According to DFT (PBEsol), GaAlLi2K4P4 (space group I222) has an average volume per atom of 23 Å³ per atom.